According to DFT (r2SCAN), AlGa2AsTe3 (P222_1) has a modulus of rigidity of 26 GPa and a Young's modulus of elasticity of 64 GPa.

According to DFT (r2SCAN), TcCd7Ag16Si8O32 (P1) has a modulus of rigidity of 15 GPa and a Young's modulus of elasticity of 42 GPa.

At the DFT (r2SCAN) level, Ca2PdIn8 (P4/mmm) shows a modulus of rigidity of 26 GPa and a Young's modulus of elasticity of 67 GPa.

At the DFT (r2SCAN) level, NbMnCo4 (F-43m) shows a modulus of rigidity of 76 GPa and a Young's modulus of elasticity of 200 GPa.

According to r2SCAN+U+rVV10, Cr8Mg3CaF48 (P-1) has a modulus of rigidity of 16 GPa and a Young's modulus of elasticity of 39 GPa.

At the DFT (PBEsol) level, Sc5Te4 (I4/m) shows a modulus of rigidity of 21 GPa and a Young's modulus of elasticity of 56 GPa.

According to r2SCAN+rVV10, ordered Rb0.75Na0.25Pb (Cmcm) has a modulus of rigidity of 7 GPa and a Young's modulus of elasticity of 18 GPa.

According to DFT (r2SCAN), Si3P4 (I-42m) has a modulus of rigidity of 57 GPa and a Young's modulus of elasticity of 135 GPa.

At the r2SCAN+rVV10 level, Ba2NCl (R-3m) shows a modulus of rigidity of 21 GPa and a Young's modulus of elasticity of 55 GPa.

According to r2SCAN+D4, 1T-TiSeS (P3m1) has a modulus of rigidity of 25 GPa and a Young's modulus of elasticity of 60 GPa.

According to DFT (r2SCAN), Sn3Mg2O8 (P6_3mc) has a modulus of rigidity of 63 GPa and a Young's modulus of elasticity of 163 GPa.

According to DFT (r2SCAN), Y3Ni6Sn5 (Immm) has a modulus of rigidity of 49 GPa and a Young's modulus of elasticity of 128 GPa.

According to r2SCAN+rVV10, Pd5Te8Se2 (Cm) has a modulus of rigidity of 26 GPa and a Young's modulus of elasticity of 69 GPa.

According to r2SCAN+rVV10, AgCuMgSiTe4 (I-4) has a modulus of rigidity of 18 GPa and a Young's modulus of elasticity of 48 GPa.

At the DFT (r2SCAN) level, iridium dioxide (Pa-3) shows a modulus of rigidity of 159 GPa and a Young's modulus of elasticity of 409 GPa.

According to DFT (r2SCAN), Cu5Pd4Sb (P-1) has a modulus of rigidity of 50 GPa and a Young's modulus of elasticity of 136 GPa.